First-principles data

Formula  Symmetry  System  Method  Remark  Result  measured
SiSn  P-6m2  at 2 GPa  hybrid DFT (HSE06)  -  calculated band gap 0.75 eV  -
Sc<sub>8</sub>Zr<sub>2</sub>MgZn  I4/mmm  -  MACE-MPA-0 (machine-learned potential)  without LO-TO splitting  highest zone-center phonon frequency 260 cm⁻¹  -
Be<sub>8</sub>SeO<sub>7</sub>  P3m1  -  r²SCAN+D3(BJ)  -  mean electron effective mass 0.59 electron masses  -
MoNiCu  I4mm  -  OFR2  -  formation energy 0.08 eV per atom  -
MnCo2Al3  Cmmm  -  PBEsol+SOC  not the ground state  net magnetic moment 0.00 μB per atom  -
BaCdAsH  P4/nmm  -  hybrid DFT (HSE06)  -  volume 23.3 Å³ per atom  -
LuMoO<sub>4</sub>Br  P-1  -1.6% uniaxial strain along [001]  DFT (r2SCAN)  without LO-TO splitting  highest zone-center phonon frequency 962 cm⁻¹  -
selenium(IV) oxide  P2<sub>1</sub>2<sub>1</sub>2<sub>1</sub>  -  HSE06+BSE  -  binding energy of the lowest direct exciton 1.008 eV; energy of the lowest bright exciton 3.839 eV; refractive index at 589 nm with excitons 2.226  SeO2 (P42/mbc): refractive index 1.76 (at 589 nm)
Mg<sub>6</sub>ZnSn  Amm2  -  DFT (r2SCAN)  doubtful: the k-mesh, or the interpolation on it, may be too coarse  lattice constant a 4.886 Å; lattice constant b 6.620 Å; lattice constant c 10.58 Å  -
WInO4  Cmmm  -  PET-MAD-S 1.6 (machine-learned potential)  -  lowest optical phonon at the zone centre (negative if imaginary) 101.8 cm⁻¹  -
LuVS<sub>4</sub>  C2/c  on the lattice of LuNbS4  PBEsol+DMFT  -  largest lasting moment of a d shell in the paramagnet 0.070 μB; largest instantaneous moment of a d shell 1.733 μB  -
Ga2PSb  R3m  -  optB86b-vdW  -  density of states within about 0.2 eV of the Fermi level 0.047 states/eV per atom  -